First-principles data

RPBE predicts that BaCaCd2Si2 in Pmm2 has an average volume per atom of 28.8 A^3/atom.
PBE gives tetragonal CuCoZr4 in #97 an average volume per atom of 18.6 A^3/atom.